DFT results

r2SCAN+D3(BJ) predicts that HfVSe3Te [Pm, #6] (spin-polarized, FM) (remark: doubtful: it includes the strain energy of another functional's geometry) has a heat of formation of -1.05 eV/atom.